First-principles data

When Sn in the Mo Σ17 (530)[001] symmetric tilt GB (bcc) (Γ = 1/0.87 atoms/nm²) is calculated with r2SCAN (remark: only its sign was checked against measurements), the change in Griffith work of interfacial separation per solute atom (Rice-Wang, negative if embrittling), solute at the energetically preferred site on either fracture surface is -2.12 eV and the segregation-induced change in ideal work of fracture per unit area, solute at its most stable site on either fracture surface is -0.39 J m⁻².
We ran r2SCAN on Cl at the Σ5 (001) twist GB in fcc Cu (Γ = 1/0.64 atoms/nm²) (remark: only its sign was checked against measurements) and found that its change in Griffith work of interfacial separation per solute atom (Rice-Wang, negative if embrittling), solute at the energetically preferred site on either fracture surface is -3.09 eV and its segregation-induced change in ideal work of fracture per unit area, solute at its most stable site on either fracture surface is -0.77 J m⁻².
We ran PBEsol on Sb substituting for Si at the Σ5 (310)[001] symmetric tilt grain boundary in fluorite CoSi2 (one solute atom per 0.89 nm²) (remark: not checked against measurements; the fracture surfaces are metastable) and found that its free-surface minus interface segregation energy per solute atom (Rice-Wang, negative = embrittling), with the solute at its as-cleaved surface site is 0.04 eV.
We ran PBEsol on O at the Rh(111)/TiN(001) coincidence interface (Γ = 1/1.00 atoms/nm², 16:11 interface supercell, twisted by 4.3°, TiN lattice strained 2.4% and -0.8%) (remark: the same calculation in r2SCAN missed its lab check; an idealized interface, with no sites tried inside the TiN) and found that its Rice-Wang change in work of separation per solute atom, solute on the Rh fracture surface (negative if embrittling) is -1.49 eV.
We ran RPBE on Si on an Al site at the Σ9 (221)[1-10] symmetric tilt grain boundary of CsCl-structured NiAl (Γ = 1/0.74 atoms/nm²) (remark: not checked against measurements; the cut leaves faces that lie above the crystal's plain ones) and found that its change in Griffith work of interfacial separation per solute atom (Rice-Wang, negative if embrittling), solute at the energetically preferred site on either fracture surface is -0.16 eV.
When Ta at the Cu(111)/TiN(111) coincidence interface with Ti-terminated TiN (Γ = 1/0.66 atoms/nm², 4:3 interface supercell, twisted by 30°, TiN lattice strained -2.4% and -2.4%) is calculated with r2SCAN (remark: this method missed its lab check; an idealized interface, with no sites tried inside the TiN; the conductor would break within itself first), the Rice-Wang change in work of separation per solute atom, solute on the Cu fracture surface (negative if embrittling) is 0.50 eV and the ΔW_sep (solute on the Cu fracture surface) is 0.12 J m⁻².
We ran r2SCAN on tungsten at the Σ5 (310)[001] symmetric tilt grain boundary in fcc iridium (Γ = 1/0.94 atoms/nm²) (remark: only its sign was checked against measurements) and found that its change in Griffith work of interfacial separation per solute atom (Rice-Wang, negative if embrittling), solute at the energetically preferred site on either fracture surface is 0.01 eV and its segregation-induced change in ideal work of fracture per unit area, solute at its most stable site on either fracture surface is 0.00 J m⁻².
When N at the Σ7 (321)[-111] symmetric tilt grain boundary in fcc Rh (one solute atom per 0.81 nm²) is calculated with PBEsol (remark: only its sign in r2SCAN was checked against measurements), the free-surface minus interface segregation energy per solute atom (Rice-Wang, negative = embrittling), with the solute at its as-cleaved surface site is -1.26 eV.
We ran PBEsol on Ti_Al at the Σ5 (310)[001] STGB of CsCl-type RuAl (Γ = 1/0.84 atoms/nm²) (remark: not checked against measurements) and found that its change in Griffith work of interfacial separation per solute atom (Rice-Wang, negative if embrittling), solute at the energetically preferred site on either fracture surface is -0.03 eV.
When interfacial Al in the Mo(110)/Ta-TaN(0001) coincidence interface (Ta-terminated TaN, WC structure type) (Γ = 1/1.05 atoms/nm², 15:14 interface supercell, twisted by 0.4°, TaN lattice strained 1.4% and -0.7%) is calculated with r2SCAN (remark: this method missed its lab check; an idealized interface, with no sites tried inside the TaN; the host has moments that may be an artifact), the solute-induced change in the work of separation per solute atom in the Rice-Wang model, solute on the TaN side after fracture (negative = embrittling) is 0.32 eV and the shift in the work of separation per unit interface area due to segregation, for cleavage leaving the solute on TaN is 0.05 J m⁻².
When Cl substituting for Mo at the coincidence interface of tetragonal MoSi2(110) with Si-terminated 3C-SiC(111) (one solute atom per 0.71 nm², matched at 4:9 surface cells, rotated by 0.1°, SiC strained by -2% and -2.3%) is calculated with r2SCAN (remark: this method missed its lab check; an idealized interface, with no sites tried inside the SiC), the solute-induced change in the work of separation per solute atom in the Rice-Wang model, solute on the MoSi2 side after fracture (negative = embrittling) is -2.60 eV and the shift in the work of separation per unit interface area due to segregation, for cleavage leaving the solute on MoSi2 is -0.59 J m⁻².
We ran RPBE on Si at the coincidence interface of Mo(110) with Si-terminated 3C-SiC(111) (Γ = 1/0.84 atoms/nm², 6:5 interface supercell, twisted by 19.5°, SiC lattice strained 2.3% and 0.2%) (remark: the same calculation in r2SCAN missed its lab check; an idealized interface, with no sites tried inside the SiC) and found that its Rice-Wang change in work of separation per solute atom, solute on the Mo fracture surface (negative if embrittling) is -1.00 eV.
When interfacial S in the Ir(111)/Ta-TaN(0001) coincidence interface (Ta-terminated TaN, WC structure type) (Γ = 1/1.02 atoms/nm², 16:13 interface supercell, twisted by 13.9°, TaN lattice strained 2.7% and 2.7%) is calculated with r2SCAN (remark: this method missed its lab check; an idealized interface, with no sites tried inside the TaN; the host has moments that may be an artifact; the conductor would break within itself first), the Rice-Wang change in work of separation per solute atom, solute on the Ir fracture surface (negative if embrittling) is -3.95 eV and the ΔW_sep (solute on the Ir fracture surface) is -0.62 J m⁻².
When interstitial O at the coincidence interface of RuAl(110) with Si-terminated 3C-SiC(111) (one solute atom per 1.64 nm², matched at 13:20 surface cells, rotated by 16.1°, SiC strained by 0.8% and -1.3%) is calculated with RPBE (remark: the same calculation in r2SCAN missed its lab check; an idealized interface, with no sites tried inside the SiC), the solute-induced change in the work of separation per solute atom in the Rice-Wang model, solute on the RuAl side after fracture (negative = embrittling) is 0.01 eV.
When Cl replacing Al at the metastable configuration of the θ-CuAl2 Σ5 (310)[001] symmetric tilt GB (solute coverage of one atom per 0.91 nm²) is calculated with RPBE (remark: not checked against measurements; a lower structure may exist), the change in Griffith work of interfacial separation per solute atom (Rice-Wang, negative if embrittling), solute at the energetically preferred site on either fracture surface is -1.67 eV.
When S substituting for Sc at the Σ5 (210)[001] symmetric tilt grain boundary in L1_2-Al3Sc (Γ = 1/1.12 atoms/nm²) is calculated with PBEsol (remark: not checked against measurements; a lower, rearranged form isn't counted), the change in Griffith work of interfacial separation per solute atom (Rice-Wang, negative if embrittling), solute at the energetically preferred site on either fracture surface is -0.96 eV.
When the B-doped (10-11)[1-210] symmetric tilt GB in hcp Ru (Γ = 1/0.66 atoms/nm²) is calculated with PBEsol (remark: only its sign in r2SCAN was checked against measurements), the change in Griffith work of interfacial separation per solute atom (Rice-Wang, negative if embrittling), solute at the energetically preferred site on either fracture surface is -1.74 eV.
When Ti at the Ru(0001)/TiN(001) coincidence interface (Γ = 1/1.01 atoms/nm², 16:11 interface supercell, twisted by 4.3°, TiN lattice strained 3.1% and -0.2%) is calculated with r2SCAN (remark: this method missed its lab check; an idealized interface, with no sites tried inside the TiN), the Rice-Wang change in work of separation per solute atom, solute on the Ru fracture surface (negative if embrittling) is 0.13 eV and the ΔW_sep (solute on the Ru fracture surface) is 0.02 J m⁻².
We ran r2SCAN on B at the coincidence interface of Mo(110) with β-Si3N4(0001) (one solute atom per 1.05 nm², matched at 15:2 surface cells, rotated by 19.5°, Si3N4 strained by 3.6% and 1.5%) (remark: this method missed its lab check; an idealized interface, with no sites tried inside the Si3N4; the fracture surfaces are metastable) and found that its Rice-Wang change in work of separation per solute atom, solute on the Mo fracture surface (negative if embrittling) is -0.17 eV and its ΔW_sep (solute on the Mo fracture surface) is -0.03 J m⁻².
We ran r2SCAN on Cl substituting for Mo at the (114)[1-10] symmetric tilt grain boundary in C11b MoSi2 (one solute atom per 0.81 nm²) (remark: not checked against measurements; the host has moments that may be an artifact; the fracture surfaces are metastable) and found that its change in Griffith work of interfacial separation per solute atom (Rice-Wang, negative if embrittling), solute at the energetically preferred site on either fracture surface is -6.06 eV, its segregation-induced change in ideal work of fracture per unit area, solute at its most stable site on either fracture surface is -1.19 J m⁻² and its energy to transfer the solute from a substitutional site in bulk MoSi2 to its most stable site on either fracture surface is -8.40 eV.
We ran RPBE on substitutional Ti on the Rh site at the Σ3 (111)[1-10] symmetric tilt grain boundary of CsCl-type RhAl (Γ = 1/0.61 atoms/nm²) (remark: not checked against measurements; the fracture surfaces are metastable) and found that its change in Griffith work of interfacial separation per solute atom (Rice-Wang, negative if embrittling), solute at the energetically preferred site on either fracture surface is -0.87 eV.